| Compound | Symmetry | System | Theory | Remark | e²qQ/h for ⁶⁹Ga [MHz] | Spin density integrated over the atom's Voronoi cell [electrons] |
|---|---|---|---|---|---|---|
| wurtzite gallium(III) nitride | - | Os(Ga) center, charge 0, spin 1/2, about Cs symmetry, nucleus: Ga with 4 N at 1.95 to 1.96 Å, 3.21 Å from the atom with the most spin | PBEsol on HSE06 geometries | - | 3.77 | 0.008 |
| β-Ga2O3 | C2/m | C on O's site next to interstitial Li, charge 0, spin 1/2, on the O site with 4 Ga at a mean 2.01 Å, about C1 symmetry, nucleus: Ga with 5 O at 1.89 to 2.14 Å, 1 C at 2.00 Å and 1 Li at 2.27 Å, 2.0 Å from the atom with the most spin | DD-PBE0 on HSE06 geometries | this charge is never the stable one | -52.5 | -0.002 |